chalcopyrite MgSiAs2 (space group I-42d) by r²SCAN => atomic volume 23.4 Å^3/atom
K2CaI3Br (space group Cm) by r²SCAN => atomic volume 39.3 Å^3/atom
PtMgP (space group P$\bar{6}$m2, no. 187) by optB88-vdW => atomic volume 17.3 Å^3/atom
Ga$_2$AuLa$_3$ (space group P4/mmm, no. 123), biaxially strained by -2.25% in the (001) plane by PBEsol => atomic volume 25.4 Å^3/atom
Ga$_3$PAsSb (space group P3m1, no. 156) by PBEsol => atomic volume 23.7 Å^3/atom
Ru$_2$MoZr$_3$ (space group P4/mmm, no. 123) by r²SCAN => atomic volume 17.7 Å^3/atom
CuAg$_3$Cl$_4$ (space group I$\bar{4}$2m, no. 121), biaxially strained by +1.2% in the (100) plane by GFN1-xTB (tight binding) => atomic volume 25.7 Å^3/atom
In$_3$BN$_3$P (space group P3m1, no. 156), biaxially strained by -2% in the (11$\bar{2}$0) plane by r²SCAN => atomic volume 14.5 Å^3/atom